First-principles data

Formula & System & Functional & Average distance from each atom to its closest neighbor [angstrom] & Geometric thickness (center to center of the outermost atoms) [angstrom] & Distance from a substituent to the closest unsubstituted atom of the slab [angstrom] \\
\hline
Ba3Au2Ge4 & (001) film, about 9 Å thick (on the ordered crystal's own axes), with La for the outermost Ba & GGA-PBEsol & 2.768 & 6.344 & 3.165 \\